First-principles data

ilmenite-type CaSnO$_3$ | PBEsol, with HSE06's band energies | acoustic-phonon contribution to the hole resistivity, to the nearest 5% 5 % | hole transport lifetime τ$_{tr}$ 5 fs | mobility of holes in the c direction for tetragonal, trigonal or hexagonal symmetry 2 cm²/Vs | hole mobility μ$_h$ along the most favorable axis, calculated with full matrix elements 3 cm²/Vs | abs(S) at n$_h$ = 10¹⁸ cm⁻³ (same model) 770 μV K⁻¹ | HSE06 valence-band density-of-states mass 14.72 m₀